Computed values

Task: estimate the CHGNet 0.3.0 (machine-learned potential) result for TiVN2 in C2/m (+0.75% uniaxial strain along [001]).
Answer: E_strained − E_unstrained 0.208 meV per atom and σ (uniaxial, tension positive) 0.967 GPa

Q: What does PBEsol give for Ir2SbAsS2 in P21 (+4.5% shear strain between [100] and [010])?
A: The E_strained − E_unstrained is 9.432 meV per atom and the σ_shear is 3.889 GPa.

Task: estimate the PET-OMAD-S+D3(BJ) (machine-learned potential) result for As2Se3 in C2/m (+2% uniaxial strain along [010]).
Answer: E_strained − E_unstrained 1.442 meV per atom and σ (uniaxial, tension positive) 1.142 GPa

Task: estimate the r2SCAN result for Ba4Sr3MgGe4 in Pm (+1.5% biaxial strain in the (001) plane).
Answer: E_strained − E_unstrained 1.967 meV per atom and mean in-plane stress σ_∥ (positive = tensile) 0.644 GPa

Q: What does PET-OMat-S+D3(BJ) (machine-learned potential) give for titanite-type CaGe2O5 in C2/c (+2.4% biaxial strain in the (100) plane)?
A: The E_strained − E_unstrained is 11.88 meV per atom and the mean in-plane stress σ_∥ (positive = tensile) is 6.607 GPa.

Task: estimate the MACE-MPA-0+D3(BJ) (machine-learned potential) result for Ca2AuO2Cl in R-3m (+1% biaxial strain in the (0001) plane).
Answer: E_strained − E_unstrained 1.499 meV per atom and mean in-plane stress σ_∥ (positive = tensile) 1.267 GPa

Q: What does MACE-MPA-0 (machine-learned potential) give for GaBN2 in P3m1 (+2% biaxial strain in the (0001) plane)?
A: The E_strained − E_unstrained is 8.839 meV per atom and the mean in-plane stress σ_∥ (positive = tensile) is 7.944 GPa.

Q: What does Stillinger-Weber (force field) give for ordered Hg0.25Zn0.75S0.5Se0.5 in R3m (biaxial ε_∥ = -1%, (0001) plane)?
A: The E_strained − E_unstrained is 1.553 meV per atom and the mean in-plane stress σ_∥ (positive = tensile) is -1.094 GPa.

Task: estimate the rev-vdW-DF2 result for MoSeTe in Cm (-1.5% biaxial strain in (100), no Poisson relaxation).
Answer: E_strained − E_unstrained 6.389 meV per atom and mean in-plane stress σ_∥ (positive = tensile) -2.926 GPa

Task: estimate the Hartree-Fock result for Ga4SnSb2Te in Fmm2 (biaxial ε_∥ = +2.4%, (001) plane).
Answer: E_strained − E_unstrained 10.44 meV per atom and mean in-plane stress σ_∥ (positive = tensile) 2.182 GPa

Task: estimate the SevenNet-0+D3(BJ) (machine-learned potential) result for β-oxygen in R-3m (biaxial ε_∥ = +2%, (0001) plane) (remark: doubtful: it relaxed to a cell whose proportions differ from the given one's by over 8%).
Answer: E_strained − E_unstrained 1.372 meV per atom and mean in-plane stress σ_∥ (positive = tensile) 0.555 GPa

Q: What does r2SCAN+rVV10 give for LaAu6Si2 in P4/mmm (+1.6% biaxial strain in the (001) plane) (remark: doubtful)?
A: The E_strained − E_unstrained is 1.241 meV per atom.

Q: What does r2SCAN give for In4AlN4As in R3m (ε_[0001] = +1.2%, uniaxial) (remark: doubtful)?
A: The E_strained − E_unstrained is 1.458 meV per atom.

Q: What does PET-OMat-S (machine-learned potential) give for TiCr5Ga2 in P-4m2 (ε_[100] = +3%, uniaxial)?
A: The E_strained − E_unstrained is 8.241 meV per atom and the σ (uniaxial, tension positive) is 6.791 GPa.

Q: What does r2SCAN give for CuCN (cuprous cyanide) in P6mm (+2.4% biaxial strain in (11-20), no Poisson relaxation) (remark: doubtful)?
A: The E_strained − E_unstrained is 16.56 meV per atom.

Q: What does PBEsol give for KTlCl4 in I41/a (+4.5% biaxial strain in (100), no Poisson relaxation)?
A: The E_strained − E_unstrained is 7.709 meV per atom and the mean in-plane stress σ_∥ (positive = tensile) is 0.891 GPa.